DFT results

Within r2SCAN+rVV10, the reaction O-H* + O-Ta(NMe2)4* → (O)2Ta(NMe2)3* + HNMe2 (later ligand exchange; following O-H* + Ta(NMe2)5 → O-Ta(NMe2)4* + HNMe2; the grafted Ta is bonded to two O of the surface) on hydroxylated monoclinic ZrO2(001), with 7.5 bridging OH per nm² (1.07 nm² cell) (remark: other bonds change too) is found to have a zero-point correction to the reaction energy to the separated products of -0.07 eV.